In experiments on Se1 Zn1 (F-43m), the thermal conductivity is 18 W/(m K) (polycrystal, CVD). In experiments on Se1 Zn1 (sphalerite, F-43m), the thermal conductivity is 19 W/(m K). Within PET-OMAD-S (machine-learned potential), Se1 Zn1 in P3m1, #156 is found to have a direction-averaged lattice contribution to the thermal conductivity at 300 K of 12.90 W/mK, a lattice contribution to the thermal conductivity normal to the c axis at 300 K of 13.24 W/mK, a κ<sub>ph</sub> ∥ c at 300 K of 12.22 W/mK and an isotropic average of the lattice thermal conductivity tensor at 300 K in the absence of isotopic disorder of 13.39 W/mK.
Fe4 Hf1 Ru1 in F-43m, #216 was studied in TPSS (remark: doubtful: it includes the strain energy of another functional's geometry), where its enthalpy of formation equals -0.1 eV atom⁻¹.
Cr1 Hf1 Ti2 in Immm, #71 was studied in AM05 (remark: doubtful: it includes the strain energy of another functional's geometry), where its enthalpy of formation equals 0.0 eV atom⁻¹.
Br6 Cd1 In1 Rb1 in P312, #149 was studied in PBEsol+D3(BJ) (remark: doubtful: it relaxed to a cell whose proportions differ from the given one's by over 8%), where its average volume per atom equals 33 Å3/atom.
Ga1 In3 P3 Sb1 in Pm, #6 was studied in DFT (r2SCAN), where its calculated VBM–CBM gap equals 0.0 eV.
rhombohedral Ni<sub>3</sub>C (+1.2% biaxial strain in the (0001) plane) was studied in hybrid DFT (HSE06) (remark: without LO-TO splitting), where its ω<sub>max</sub>(Γ) equals 694 cm^-1.
Within DFT-LDA, N2 Nb1 Ti1 Zr2 in Amm2, #38 is found to have an electronic DOS in a window of about ±0.2 eV centered on the Fermi energy of 0.480 states/eV per atom.
Al2 Mg1 O6 Sn1 in R3, #146 was studied in AM05, where its mean high-frequency relative permittivity equals 3.568, its n<sub>∞</sub> (orientational average) equals 1.889 and its extraordinary minus ordinary refractive index equals -0.040.